Simulation summary

Task: estimate the rev-vdW-DF2 result for CH4* on Al/Co-terminated CoAl(110) precovered with 6.6 Al(CH3)/nm² (0.91 nm² cell).
Answer: C-H bond length within the adsorbate 1.10 Å